Computed values

Crystal, Space group, Theory, Lowest zone-center optical phonon frequency (negative if imaginary) [1/cm]
HfSiP2, Pm, PET-OMAD-S (machine-learned potential), 144.2